First-principles data

[DFT (LDA)] Pb4CdS2Se3 [R3m], at 2 GPa: theoretical min. direct gap = 0.343 eV
[DFT-HSE06] SnHfSSe3, ultrathin sheet: theoretical min. direct gap = 1.328 eV